First-principles data

hexagonal Gd$_{2}$O$_{3}$ by mBEEF (remark: doubtful: it includes the strain energy of another functional's geometry) => formation energy -3.68 eV/atom [experimental value: Gd2O3 (Ia-3): formation enthalpy -1819.6 kJ/mol (298.15 K)]
Zr$_{2}$In (P6$_{3}$/mmc, No. 194) by HSE06 => formation energy -0.32 eV/atom
Zr3IrRhNiAl3 (P-6) by SOGGA => formation energy -0.81 eV/atom
VMo (P4/nmm, No. 129), 2 + 2 superlattice by PET-OMAD-S (machine-learned potential) => formation energy -0.10 eV/atom